r2SCAN+rVV10 run on (101) surface of α-cristobalite SiO2 with a single-silanol density of 4.9 nm⁻², etch step (*O)SiF3 + HF(g) + H2O(g) → *OH + H2O(g) + SiF4(g) (HF breaking the last Si-O back bond, with H2O as the proton's relay), 1.63 nm² cell (remark: not checked against measurements) finished: pre-reaction coadsorption energy of the two molecules (negative values indicate binding) = -1.39 eV, ΔE_rxn with reactants and products at infinite separation = 0.01 eV, reaction energy from separated reactants to adsorbed products = -1.17 eV, total desorption energy of the two gaseous products = 1.18 eV
rev-vdW-DF2//r2SCAN+rVV10 run on β-Si3N4(0001) with NH2 and NH coverages of 6.0 and 6.0 nm⁻², etch step (*N)SiF3 + HCl(g) + NH3(g) → *NH + NH3(g) + SiClF3(g) (HCl breaking the last Si-N back bond, with NH3 as the proton's relay; once the site has reacted with 2 HF), 1.50 nm² cell (remark: not checked against measurements; a proton is already shared or passed in the adsorbed state) finished: pre-reaction coadsorption energy of the two molecules (negative values indicate binding) = -1.71 eV